compound; symmetry; theory; result
monoclinic La₂InGaO₆ (lanthanum indium gallium oxide); P2₁/c, no. 14; DFT (r2SCAN); "Bader partial charge averaged over La sites 2.15 e; Bader partial charge averaged over In sites 1.93 e; Bader partial charge averaged over Ga sites 1.99 e; Bader partial charge averaged over O sites -1.37 e"
cubic Y-Sc-Ru compound YScRu₄; F-43m, no. 216; DFT (r2SCAN); calculated E_gap 0.00 eV
LiTaO3; P213; DFT (r2SCAN); "shortest Ta–O bond length 1.94 Å; shortest Li–O bond length 2.03 Å"
monoclinic TlYCl₄ (thallium yttrium chloride); C2/c, no. 15; r²SCAN+rVV10; "hole effective mass at 3° from the a axis 0.66 m₀; effective hole mass along a direction tilted 3° from the normal to the a–b plane 3.0 m₀; m*h,b 44 m₀"